Computed values

Cs2BaP2O6 (R-3m) by r2SCAN+rVV10 => bulk modulus B 61 GPa
SrCu2O2 (I41/amd) by r²SCAN => bulk modulus B 83 GPa
CoNiPt2 (P4/mmm) by r²SCAN => bulk modulus B 228 GPa
Mn5Si3O12 (C2/c) by r²SCAN => bulk modulus B 153 GPa [measured: Mn5Si3O12 (garnet (blythite), Ia-3d): bulk modulus 151.6 GPa (isothermal, high-pressure X-ray diffraction)]
Cd2FeI6 (P-31m) by r2SCAN+rVV10 => bulk modulus B 20 GPa
Cd15Be8ZrO24 (P1) by r²SCAN => bulk modulus B 133 GPa
Rb2Cd2O3 (P21/c) by r²SCAN => bulk modulus B 57 GPa
Ca16SnV15O48 (P-1) by r2SCAN+U => bulk modulus B 187 GPa
LaRhZn (Pnma) by r2SCAN+rVV10 => bulk modulus B 93 GPa
Sr2P2Se6 (P21/c) by r2SCAN+rVV10 => bulk modulus B 33 GPa
Sc2VRe3 (R-3m) by r²SCAN => bulk modulus B 209 GPa
MgHgSeS (P3m1) by r2SCAN+rVV10 => bulk modulus B 55 GPa